Zr2AsN [P63/mmc, #194] by r²SCAN → atomic volume 16 Å^3/atom
Li2ZnI3Br [Pmn21, #31] by r2SCAN+rVV10 → atomic volume 32 Å^3/atom
Ca5PuN4 [C2/m] by r²SCAN → atomic volume 19 Å^3/atom
Sc12Ni5Ga [Immm] by r²SCAN → atomic volume 19 Å^3/atom
Fe4Ta2O9 [Cc, #9] by r2SCAN+U → atomic volume 11 Å^3/atom
Sc2Cr3Si4 [P21/c, #14] by r²SCAN → atomic volume 14 Å^3/atom
Mo2CoRu [I4/mmm] by r²SCAN → atomic volume 14 Å^3/atom
GeIrTe [P21, #4] by r²SCAN → atomic volume 20 Å^3/atom